crystal & space group & system & theory & remark & result \\
\hline
CuNbO3 & R-3c & - & MACE-MPA-0 (machine-learned potential) & - & enthalpy of formation -1.95 eV atom⁻¹ \\
Ge₂SbScSe₅ & P3m1 & two-dimensional crystal, 2-layer slab & rev-vdW-DF2 & - & mean nearest-neighbour distance 2.753 Å; z_max − z_min of the atomic positions 29.22 Å; mean layer spacing 16.11 Å \\
Bi₂GeTe₄ & R3m & two-dimensional crystal, 1-layer & LDA & doubtful & electron affinity χ 4.36 eV \\
Mg₂O₆SiSn & R3 & neutral magnesium-on-tin antisite (MgSn), 40-atom supercell, referenced to the pure elements & SevenNet-0 (machine-learned potential) & - & formation enthalpy 0.67 eV \\